Simulation summary

Within ωB97M-V//ωB97X-D3(BJ), an intermediate of the gas-phase addition WOCl4 + BCl3 → W(BCl2O)Cl5 (singlet, with both the old and the new bonds) (remark: not checked against measurements) is found to have an enthalpy at 298 K relative to the separated reactants of 15.8 kJ/mol.

Within scalar-relativistic r2SCAN, a pair of neutral Br and La atoms in vacuum (ΔE = E_pair − ΣE_atom, lowest electronic state identified) (remark: not checked against measurements) is found to have an interaction energy (0.7 Å apart) of 944.4 eV, an interaction energy (0.8 Å apart) of 568.9 eV, an interaction energy (0.9 Å apart) of 360.0 eV and an interaction energy (1 Å apart) of 238.6 eV.

α-PbO2-type TiO2 with 2 N for O and 1 O vacancy in 16 formula units (relaxed to zero stress, lowest-energy configuration sampled, SG P1) was studied in HSE06 on r2SCAN+rVV10 geometries (remark: not checked against measurements; the α-PbO2-type cell's phonons weren't tested), where its computed band gap equals 3.61 eV.

The reaction Hf* + 4 F* + 4 HCl(g) → HfCl4(g) + 4 HF(g) at the added Hf atom (originally bonded to 6 F) on HfF4(100) carrying one additional HfF4 formula unit (in-plane supercell area: 1.52 nm2) was studied in ωB97M-V//r2SCAN+rVV10 (remark: r2SCAN+rVV10 missed its lab check on which materials etch), where its overall reaction energy per atom removed equals 2.92 eV.

electron ionization of gaseous TaCl3(OH) with neutral loss of TaCl3 to leave OH⁺ and 2 free electrons was studied in ωB97M-V//ωB97X-D3(BJ) (remark: not checked against measurements; a ground state's spin is unsure; spin-contaminated), where its thermochemical threshold energy at 0 K equals 17.78 eV.

Within r2SCAN meta-GGA, an O atom (bonded to 2 In, 1 Ga and 1 Zn; 2.38 Å from the defect) at an O vacancy (charge +2; the missing O was bonded to 2 In and 1 Ga; nearest metals In at 2.1 Å, In at 2.5 Å, Ga at 2.6 Å, Ga at 3.2 Å and Zn at 3.6 Å) in low-density amorphous InGaZnO4 (5.53 g/cm³) (remark: not checked against measurements; a learned potential made the glass; includes a lasting rearrangement of the glass; without the cell's charged background, about 0.2 eV higher per unit of positive charge; with the core hole its sign may differ) is found to have an initial-state O 1s binding-energy shift (relative to its element's mean in the defect-free film) of 0.90 eV and an initial-state O 1s binding-energy shift (relative to the same atom without the defect) of 0.57 eV.

Ga on Al's site in α-Al2O3 (R-3c) (charge -1, spin 1/2, about C3 symmetry, nucleus: Al with 6 O at 1.85 to 1.99 Å, 4.92 Å from the atom with the most spin, mean of 3 alike) was studied in HSE06 hybrid DFT (remark: this charge is never the stable one; the isotropic part lacks core polarization), where its principal ²⁷Al hyperfine value (smallest in size) equals 5.24 MHz, its principal ²⁷Al hyperfine value (middle in size) equals 5.26 MHz and its principal ²⁷Al hyperfine value (largest in size) equals 5.83 MHz.

the gas-phase reaction Sb(CF3)Cl2 → SbCl2 + CF3 was studied in PBE0-D3(BJ), where its bond dissociation enthalpy at 298 K equals 206.2 kJ/mol and its reaction entropy at 298 K and 1 bar equals 175 J/(mol K).

Ni2TaTe3 (P21/m) (r2SCAN-optimized geometry with lattice parameters b < a < c) was studied in r2SCAN meta-GGA (remark: without dispersion, so weakly bound layers or chains may lie too far apart), where its product ρλ of resistivity and mean free path (constant mean free path, from the conductivity's mean over directions) equals 45.9 ×10⁻¹⁶ Ω m².

Within r2SCAN meta-GGA, As on Si's site in beta-Si3N4 (P63/m) (net spin 1 μB at charge -2 and 0 μB at charge -3) (remark: it has rearranged away from the named sites; one charge is never the lowest (negative U); such values missed their lab check) is found to have a relaxation energy (charge -2, from the geometry of charge -3) of 1.16 eV, a Huang Rhys factor (charge -2, from the geometry of charge -3) of 29, an effective phonon energy (charge -2, along the -2/-3 configuration coordinate) of 34 meV, a relaxation energy (charge -3, from the geometry of charge -2) of 1.11 eV, a Huang Rhys factor (charge -3, from the geometry of charge -2) of 28 and an effective phonon energy (charge -3, along the -2/-3 configuration coordinate) of 34 meV.

Within HSE06 (partly with r2SCAN force constants) + T-matrix and Boltzmann transport, the point defect Si_In in bixbyite In2O3 (In position of site symmetry S6, defect charge +1, defect density 1E20/cm³, electron-phonon scattering not included) (remark: the same calculation in r2SCAN missed its lab check on dopants that give free carriers) is found to have a lattice thermal conductivity at 300 K (with only the defect's mass change) of 12.3 W/(m K).

Within ωB97M-V without VV10//ωB97X-D3(BJ), gaseous FeMe2 (name: dimethyliron) (remark: not checked against measurements) is found to have a mean static electronic polarizability of 8.44 Å³.

Zr-substituted Rh(111) (one host atom replaced in the top layer) was studied in BEEF-vdW on rescaled rev-vdW-DF2 geometries (remark: the same calculation in rev-vdW-DF2 missed its lab check on pure metals), where its substitution energy (Zr taken from solid Zr, Rh returned to solid Rh) equals -2.41 eV and its segregation energy (from the like site 4.3 Å deep, negative if this site is favored) equals -0.21 eV.

Within r2SCAN meta-GGA, the point defect B_i in trigonal LiNbO3 (remark: this charge state isn't settled) is found to have a Bader charge of the B atom (defect charge +3) of 2.41 e, a Bader charge of the B atom (defect charge +1) of 1.93 e and a Bader charge of the B atom (defect charge -1) of 1.04 e.

Within HSE06 (partly with r2SCAN force constants) + T-matrix and Boltzmann transport, the point defect Bi_Si in 3C-CSi ([defect] = 1×10²⁰ cm⁻³, q = +1, ignoring scattering from mobile carriers) (remark: the same calculation in r2SCAN missed its lab check on dopants that give free carriers; the defect's scattering is probably a little low; from a small supercell, whose images affect the defect strongly) is found to have a lattice thermal conductivity at 300 K (free paths limited by boundaries to 20 nm) of 31.8 W/(m K), a lattice thermal conductivity at 300 K (free paths limited by boundaries to 100 nm) of 71.0 W/(m K) and a lattice thermal conductivity at 300 K (free paths limited by boundaries to 1000 nm) of 109 W/(m K).

Within one-shot HSE06 on r2SCAN+rVV10 orbitals and geometries, an unsupported 6-cation-layer ZrO2 (100) slab cleaved from the centrosymmetric orthorhombic Pbcn phase (Miller indices referred to a 5.0 × 5.6 × 5.2 Å cell, clean surface) (remark: this method missed its lab check; the Pbcn crystal isn't quite a minimum; it may have no barrier to the lower form; only metastable; the k-mesh can miss a band edge) is found to have an ionisation energy (from the bulk band edge, face with the higher vacuum level) of 8.95 eV and an ionisation energy (from the bulk band edge, face with the lower vacuum level) of 8.92 eV.